Computed values

At the HSE06 level, In2Ga4As5Sb [Pm] shows a computed E_LUMO − E_HOMO of 0.089 eV. According to SevenNet-0 (machine-learned potential), a substitutional Mg impurity at the Ag site in Pt6AgIn [P4/mmm] (1 in every 4 substituted) has a substitution energy E_sub of -2.44 eV. At the PET-MAD-S 1.6 (machine-learned potential) level, a (0001)-oriented Ag3Te surface [P63/mmc] (9.5-Å-thick slab) shows a specific surface energy of 0.62 J/m². According to v2-sregTM, Au2Ag2Sn [C2/c] has an average DOS within approximately ±0.4 eV of the Fermi level of 0.272 states/eV per atom. At the LDA+U level, a substitutional Cu impurity at the Cd site (site 1 of 3) in ordered Mg0.125Cd0.875O [P3m1] (14.3% Cu-doped) shows a total magnetic moment per cell of 1.025 Bohr magnetons and a largest local magnetic moment (spin contribution) of 0.711 Bohr magnetons. At the BEEF-vdW level, a neutral Te-on-Ni antisite (8-fold site) in VNi2Te3 [P21/m] (24-atom cell) shows an average DOS within approximately ±0.4 eV of the Fermi level of 0.667 states/eV per atom. At the r2SCAN level, a substitutional Hg impurity at the Al site (next to 9 Al and 3 Mo) in MoAl5 [R-3c] (1 in every 40 substituted) shows an average DOS within approximately ±0.4 eV of the Fermi level of 0.220 states/eV per atom. According to HSE06, a substitutional S impurity at the Te site in A15 Nb3Te (1 in every 16 substituted) has an average DOS within approximately ±0.4 eV of the Fermi level of 0.445 states/eV per atom. At the LDA level, Ni2CuIn [I-4m2] (remark: doubtful: it includes the strain energy of another functional's geometry) shows a heat of formation of -0.04 eV per atom. At the HSE06 level, a substitutional Cu impurity at the Fe site in FeNiSnO4 [Imma] (1 in every 4 substituted) shows a total magnetic moment per cell of 5 Bohr magnetons and a largest local magnetic moment (spin contribution) of 4.102 Bohr magnetons. At the r2SCAN level, a substitutional Ag impurity at the Pb site (5-fold site) in Pb3CdS4 [Imm2] (1 in every 9 substituted) (remark: doubtful: it includes the strain energy of another functional's geometry) shows a substitution energy E_sub of 1.56 eV. At the HSE06 level, a (001)-oriented Cs2CaF4 surface [I4/mmm] (14.7-Å-thick slab) shows a specific surface energy of 0.13 J/m². According to r²SCAN-L, PdNb2Te6 [C2/m] has an average DOS within approximately ±0.4 eV of the Fermi level of 0.334 states/eV per atom. At the r2SCAN level, La substituting for Y in YCu3Al2 [Cmcm] (1 in 4) shows a cell parameter a of 9.564 Å, a lattice parameter b of 8.032 Å, a unit cell dimension c of 5.179 Å, an avg. dopant–NN distance (19 neighbors) of 3.364 Å and a lattice volume change on a per-atom basis of 1.875 %. At the PBEsol level, the (010) surface of Tl2Cu2ZrS4 [C2/m] (7.4 Å film) shows a specific surface energy of 0.50 J/m². According to HSE06, HfTa3C2As2 [P3m1] has a computed E_g of 0.00 eV. According to r2SCAN, a neutral vacancy on the N sublattice in La3N2S [P-3m1] (simulation box of 24 atoms) has an average DOS within approximately ±0.4 eV of the Fermi level of 0.394 states/eV per atom. At the PBEsol level, ordered ScSe0.8S0.2 [Immm] shows a heat of formation of -1.74 eV per atom. At the r2SCAN level, ordered Zr0.5Ti0.5Ni2Al [P4/mmm] shows a cell parameter a of 4.199 Å, a unit cell dimension c of 6.029 Å, a mass density of 6.684 g/cm³, an average nearest-neighbor distance of 2.554 Å and an average bond length from Zr to its 14 closest atoms of 2.793 Å. At the HSE06 level, a substitutional Fe impurity at the Se site (site 2 of 2) in BaSc2Se4O12 [P-1] (1 in every 8 substituted) shows a computed largest spacing between adjacent energy levels near the Fermi level of 3.026 eV, a computed E_LUMO − E_HOMO of 3.026 eV, a total magnetic moment per cell of 4 Bohr magnetons and a largest local magnetic moment (spin contribution) of 3.029 Bohr magnetons. At the PBEsol level, a neutral vacancy on the Ge sublattice in Zr2PdGe2 [P4/mbm] (simulation box of 30 atoms) shows an average DOS within approximately ±0.4 eV of the Fermi level of 0.556 states/eV per atom. According to PBEsol, Na5AuBr2Cl2 [C2/m] has a m_e* of 0.57 m_e. According to r2SCAN, neutral Pt on the Cu site in BaPtCu [P-6m2] (relative to the pure elements, supercell of 24 atoms) has a formation energy E_f of -0.81 eV. At the r2SCAN level, a substitutional Fe impurity at the Co site in Ti2Mn2IrCoGe2 [P-4m2] (1 in every 4 substituted) shows a substitution energy E_sub of 0.41 eV. At the r2SCAN level, ordered Zr0.25Ti0.75Sb0.5P0.5 [P3m1] shows a cell parameter a of 3.696 Å and a unit cell dimension c of 12.74 Å. At the HSEsol level, a substitutional N impurity at the C site in Sc2RuAgC [P4/mmm] (1 in every 6 substituted) shows an average DOS within approximately ±0.4 eV of the Fermi level of 0.385 states/eV per atom. At the r²SCAN+D3(BJ) level, a substitutional Lu impurity at the Zr site in 1T-ZrTe2 [P-3m1] (1 in every 9 substituted) shows a substitution energy E_sub of -0.49 eV. According to PBEsol, Ba3Sr3Au4Zn4As8 [C2/m] has a Ba3Au2Zn2As4–Sr3Au2Zn2As4 mixing energy (P-3m1 endmembers as reference) of 6.418 meV/atom. According to HISS, a neutral Te-on-Pt antisite in a sheet of PtTeCl2 (32-atom cell) has an electron affinity (EA) of 5.13 eV. According to r2SCAN, Ba2OFAt [C2/m] has a cell parameter a of 14.35 Å, a lattice parameter b of 4.396 Å and a unit cell dimension c of 10.84 Å. At the MS2 level, AlB2-type TaB2 [P6/mmm] shows an average DOS within approximately ±0.4 eV of the Fermi level of 0.310 states/eV per atom. According to PET-OMat-S (machine-learned potential), a substitutional Ce impurity at the Hf site in monoclinic HfO2 [P21/c] (1 in every 8 substituted) has a substitution energy E_sub of 1.03 eV.